When SiGe5N8 in Pm (+1.5% biaxial strain in the (010) plane, other dimensions held) is calculated with DFT (r2SCAN), the CBM effective mass is 0.27 m_0. We ran DFT (PBEsol) on tantalum(V) oxide in Pmmn (-0.5% biaxial strain in the (010) plane) and found that its CBM effective mass is 0.42 m_0. We ran AM05 on CsRbPtI6 in F-43m (-1.6% biaxial strain in the (111) plane) and found that its CBM effective mass is 0.36 m_0. When Na3AlP2 in C2/c (-4.5% biaxial strain in the (001) plane, other dimensions held) is calculated with DFT (r2SCAN), the CBM effective mass is 0.49 m_0. When GeBi2Sb2S7 in P-3m1 is calculated with DFT (LDA), the CBM effective mass is 0.21 m_0. When Ba2Sb2O5 in P21/c (+2% biaxial strain in the (001) plane, other dimensions held) is calculated with PBEsol+D3(BJ), the CBM effective mass is 0.52 m_0. We ran DFT (LDA) on perovskite magnesium metagermanate in Pnma (+0.5% biaxial strain in the (001) plane) and found that its CBM effective mass is 0.37 m_0. When selenium in P3121 (+3% biaxial strain in the (0001) plane) is calculated with DFT (LDA), the CBM effective mass is 0.13 m_0. When KSnF3 in Pm-3m is calculated with DFT (LDA) (remark: doubtful), the CBM effective mass is 0.72 m_0. We ran DFT (PBEsol) on lithium nitride hydride in I41/a (-2% biaxial strain in the (100) plane) and found that its CBM effective mass is 0.48 m_0. When V2Mo2O11 in R-3m (-1.5% uniaxial strain along [0001]) is calculated with r2SCAN+D3(BJ)-ATM, the CBM effective mass is 0.69 m_0. When Na2O6BrCl in Cm is calculated with DFT (PBEsol) (remark: doubtful), the CBM effective mass is 0.98 m_0. When Al6As5Sb in P3m1 (+0.5% biaxial strain in the (0001) plane) is calculated with DFT (PBE), the CBM effective mass is 0.10 m_0. When SiGe in R-3m (+1.5% uniaxial strain along [0001], other dimensions held) is calculated with DFT (r2SCAN), the CBM effective mass is 0.21 m_0. We ran DFT (PBEsol) on Ag2TaNbO6 in R3 (+1.6% biaxial strain in the (11-20) plane) and found that its CBM effective mass is 0.57 m_0. When Mg2GeSiN4 in P21 is calculated with DFT (PBEsol), the CBM effective mass is 0.31 m_0.